Computed values

Within PET-OMAD-S (machine-learned potential), GaInBN3 [P3m1] is found to have an elastic constant C11 of 102.1 GPa, an elastic constant C12 of 270.0 GPa, an elastic constant C13 of 124.5 GPa, an elastic constant C33 of 445.3 GPa and an elastic constant C44 of 45.26 GPa.

VNbO$_{4}$ [P$\bar{4}$m2] was studied in MACE-MPA-0 (machine-learned potential), where its elastic constant C11 equals 375.2 GPa, its elastic constant C12 equals 259.3 GPa, its elastic constant C13 equals 89.26 GPa, its elastic constant C33 equals 298.0 GPa and its elastic constant C44 equals -16.71 GPa.

TiGe [F$\bar{4}$3m] was studied in GGA-PBE (remark: doubtful: the cell is unstable against strain in DFT), where its elastic constant C11 equals 52.43 GPa, its elastic constant C12 equals 64.48 GPa and its elastic constant C44 equals -10.36 GPa.

TaWCrN$_{3}$ [P$\bar{6}$] was studied in MACE-MPA-0 (machine-learned potential), where its elastic constant C11 equals 228.9 GPa, its elastic constant C12 equals 275.4 GPa, its elastic constant C13 equals 224.6 GPa, its elastic constant C33 equals 595.9 GPa and its elastic constant C44 equals 70.91 GPa.

Within PET-MAD-S 1.6+D3(BJ) (machine-learned potential), Na$_{4}$SrSe$_{2}$F$_{2}$ [P4/mmm] is found to have an elastic constant C11 of 66.10 GPa, an elastic constant C12 of 19.59 GPa, an elastic constant C13 of 1.75 GPa, an elastic constant C33 of 12.06 GPa and an elastic constant C44 of -7.53 GPa.

Within SevenNet-0 (machine-learned potential), YHF [F-43m] is found to have an elastic constant C11 of 62.30 GPa, an elastic constant C12 of 74.07 GPa and an elastic constant C44 of -0.88 GPa.

cubic silver oxide [Pn$\bar{3}$m] was studied in PBEsol+D3, where its elastic constant C11 equals 84.18 GPa, its elastic constant C12 equals 92.14 GPa and its elastic constant C44 equals -5.17 GPa.

Nb$_{3}$AlN$_{4}$ [P$\bar{6}$m2] was studied in PET-OMat-S (machine-learned potential), where its elastic constant C11 equals 538.5 GPa, its elastic constant C12 equals 168.2 GPa, its elastic constant C13 equals 119.0 GPa, its elastic constant C33 equals 755.2 GPa and its elastic constant C44 equals -660.2 GPa.

LiNiAsO$_{4}$ [I$\bar{4}$] was studied in PET-OMat-S (machine-learned potential), where its elastic constant C11 equals 56.60 GPa, its elastic constant C12 equals 73.14 GPa, its elastic constant C13 equals 43.49 GPa, its elastic constant C33 equals 58.86 GPa and its elastic constant C44 equals 31.78 GPa.

Within GGA-PBE, SrGeN$_{2}$ [P4/nmm] is found to have an elastic constant C11 of 151.6 GPa, an elastic constant C12 of 159.4 GPa, an elastic constant C13 of 54.27 GPa, an elastic constant C33 of 186.0 GPa and an elastic constant C44 of 54.13 GPa.

MnCoAlSn [F$\bar{4}$3m] was studied in PET-OMat-S (machine-learned potential), where its elastic constant C11 equals 64.32 GPa, its elastic constant C12 equals 116.2 GPa and its elastic constant C44 equals 22.29 GPa.

Within PET-OMat-S (machine-learned potential), Ni4Cu3In7 [P3m1] is found to have an elastic constant C11 of 39.93 GPa, an elastic constant C12 of 50.43 GPa, an elastic constant C13 of 47.98 GPa, an elastic constant C33 of 82.79 GPa and an elastic constant C44 of 7.63 GPa.